DFT results

Crystal; Symmetry; System; Functional; Remark; Isotropic ¹¹⁹Sn hyperfine coupling a [MHz]; Axial ¹¹⁹Sn hyperfine coupling b (A∥ = a + 2b) [MHz]
rutile tin(IV) oxide; P4₂/mnm; iron incorporated on the tin sublattice (FeSn), charge -1, spin 5/2, about D2h symmetry, nucleus: Sn with 6 O at 2.03 to 2.08 Å, 3.69 Å from the atom with the most spin, mean of 8 alike; r2SCAN on HSE06 geometries; the isotropic part lacks core polarization; -18.2; -1.21